Calculated properties

Np₃Se₄ (I4̄3d, No. 220) (+2.4% axial strain in the [001] direction) was studied in DFT (PBEsol), where its volumetric mass density equals 10.79 g/cm³, its average nearest-neighbour interatomic distance equals 2.875 angstrom, its shortest Se–X distance (X in the first shell) equals 2.867 angstrom, its longest Se–X distance (X = first-shell neighbor) equals 3.295 angstrom and its average transverse strain equals -0.506 %.
Within DFT (r2SCAN), Mg₄Ir₄Ga₂SiGe (I4mm, No. 107) is found to have a volumetric mass density of 8.942 g/cm³, an average nearest-neighbour interatomic distance of 2.549 angstrom, an a-axis lattice constant of 5.821 angstrom, a c-axis lattice parameter of 12.12 angstrom and an average first-shell bond length around the Mg site of 2.869 angstrom.
Cr6O (P-31m) was studied in DFT (r2SCAN), where its volumetric mass density equals 7.235 g/cm³, its average nearest-neighbour interatomic distance equals 1.930 angstrom, its a-axis lattice constant equals 4.549 angstrom, its c-axis lattice parameter equals 4.201 angstrom and its average first-shell bond length around the Cr site equals 1.930 angstrom.
Al3BAs4 (R3m) was studied in hybrid DFT (HSE06), where its volumetric mass density equals 3.948 g/cm³, its average nearest-neighbour interatomic distance equals 2.310 angstrom, its a-axis lattice constant equals 3.859 angstrom, its c-axis lattice parameter equals 38.30 angstrom and its average first-shell bond length around the As site equals 2.369 angstrom.
Within DFT (PBEsol), LiSeO4 (P-1) is found to have a volumetric mass density of 3.317 g/cm³, an average nearest-neighbour interatomic distance of 1.668 angstrom, an a-axis lattice constant of 5.104 angstrom, a lattice constant b of 5.649 angstrom, a c-axis lattice parameter of 5.789 angstrom and a mean Li-site bond distance (CN = 6) of 2.261 angstrom.
Ba₂Y₂Sn₂O (I4/mmm, No. 139) was studied in DFT (r2SCAN), where its volumetric mass density equals 5.485 g/cm³, its average nearest-neighbour interatomic distance equals 2.861 angstrom, its a-axis lattice constant equals 4.839 angstrom, its c-axis lattice parameter equals 18.25 angstrom and its mean Sn-site bond distance (CN = 4) equals 3.252 angstrom.
CuSnPAs (I2₁2₁2₁, No. 24) was studied in DFT (PBEsol), where its volumetric mass density equals 5.427 g/cm³, its average nearest-neighbour interatomic distance equals 2.339 angstrom, its a-axis lattice constant equals 5.535 angstrom, its lattice constant b equals 5.601 angstrom, its c-axis lattice parameter equals 11.38 angstrom and its mean Cu-site bond distance (CN = 4) equals 2.291 angstrom.
Within DFT (r2SCAN), Pd8In2SnPbSb4 (Cmmm) is found to have a volumetric mass density of 9.498 g/cm³, an average nearest-neighbour interatomic distance of 2.717 angstrom, an a-axis lattice constant of 8.568 angstrom, a lattice constant b of 11.25 angstrom, a c-axis lattice parameter of 6.868 angstrom and a mean Pd-site bond distance (CN = 6) of 2.769 angstrom.